Simulation summary

Calculations on monoclinic Ti4CuFeSi4 in Cm, #8 with r2SCAN yield an energy of formation of -0.61 eV per atom.

With r2SCAN, we obtain for orthorhombic BeSiN2 in Pna21, #33 an energy of formation of -1.44 eV per atom.

Calculations on orthorhombic Cu2MgSiTeS3 in Pmn21, #31 with PBEsol yield an energy of formation of -0.58 eV per atom.

Calculations on tetragonal InCuMg2S4 in I-42m, #121 with r2SCAN yield an energy of formation of -1.15 eV per atom.

Calculations on tetragonal NiHf8Ge3 in P422, #89 with r2SCAN yield an energy of formation of -0.59 eV per atom.

Calculations on Ti3MoRh in Cmcm with r2SCAN yield an energy of formation of -0.45 eV per atom.

With LDA, we obtain for Zr3Au2Al in Fd-3m (remark: doubtful: it includes the strain energy of another functional's geometry) an energy of formation of -0.52 eV per atom.

Calculations on trigonal Ni2Cu2ScLa in P-3m1, #164 with HSE06 (remark: doubtful: it includes the strain energy of another functional's geometry) yield an energy of formation of -0.27 eV per atom.

Calculations on orthorhombic AlAgS2 in Pna21, #33 with LDA (remark: doubtful: it includes the strain energy of another functional's geometry) yield an energy of formation of -0.82 eV per atom.

With r2SCAN+D3(BJ), we obtain for triclinic Bi2MgF12 in P-1, #2 an energy of formation of -2.37 eV per atom.

Calculations on La4FeCo3Sn4N4 in I-42m with SOGGA (remark: doubtful: it includes the strain energy of another functional's geometry) yield an energy of formation of -0.62 eV per atom.

Calculations on tetragonal ZnSrAsF in P4/nmm, #129 with PBEsol yield an energy of formation of -1.91 eV per atom.

Calculations on cubic Ru2NbZr in Fm-3m, #225 with PBEsol yield an energy of formation of -0.39 eV per atom.

Calculations on Ta2NbCN2 in P3m1 with OFR2 (remark: doubtful: it includes the strain energy of another functional's geometry) yield an energy of formation of -1.06 eV per atom.

Calculations on tetragonal TlNaO2 in I41/amd, #141 with LDA (remark: doubtful: it includes the strain energy of another functional's geometry) yield an energy of formation of -1.36 eV per atom.

Calculations on cubic PdIrLa2 in Fm-3m, #225 with r2SCAN+SOC (remark: doubtful: it includes the strain energy of another functional's geometry) yield an energy of formation of -0.74 eV per atom.